1. Al3Fe2Ca (space group P4/mmm, #123), [110]–[001] shear strain: +2.25%: rev-vdW-DF2 electronic DOS in a window of about ±0.2 eV centered on the Fermi energy 0.932 states/eV per atom, spin polarisation in the vicinity of the Fermi level -55.78 %, largest on-site spin moment 0.542 μB, E_strain 1.984 meV per atom, shear stress τ 1.875 GPa
2. Ca2Sn3 (space group Immm): hybrid DFT (HSE06) electronic DOS in a window of about ±0.2 eV centered on the Fermi energy 0.435 states/eV per atom
3. AuNi5 (space group P4/mmm, #123): PBEsol+SOC electronic DOS in a window of about ±0.2 eV centered on the Fermi energy 1.630 states/eV per atom, largest on-site spin moment 0.640 μB, max. abs. orbital moment on a single atom 0.065 μB
4. GaPd6Nb (space group P4/mmm, #123): WC electronic DOS in a window of about ±0.2 eV centered on the Fermi energy 0.234 states/eV per atom
5. orthorhombic OsB2 (space group Pmmn, #59), +1% (001) biaxial strain: AM05 electronic DOS in a window of about ±0.2 eV centered on the Fermi energy 0.209 states/eV per atom, E_strain 3.776 meV per atom, mean in-plane stress σ∥ (positive = tensile) 6.724 GPa
6. TiMoN (space group P31m): hybrid DFT (HSE06) electronic DOS in a window of about ±0.2 eV centered on the Fermi energy 0.338 states/eV per atom
7. Ir4Sc2Mg2B (space group I4/mmm, #139): DFT (r2SCAN) electronic DOS in a window of about ±0.2 eV centered on the Fermi energy 0.246 states/eV per atom
8. ordered AlSb0.5As0.5 (space group P4/mmm, #123), uniaxial [110] strain of -1.2%: DFT (LDA) electronic DOS in a window of about ±0.2 eV centered on the Fermi energy 0.526 states/eV per atom